DFT results

| Compound | Space group | Case | Functional | Result |
|---|---|---|---|---|
| LaLuY2O6 | P3m1 | -2.25% biaxial strain in the (0001) plane | MACE-MPA-0 (machine-learned potential) | cell volume per atom 13.9 Å3/atom |
| SnSi4C5 | P3m1 | +3% uniaxial strain along [1-100], other dimensions held | PBEsol | electron band mass 0.42 m_0 |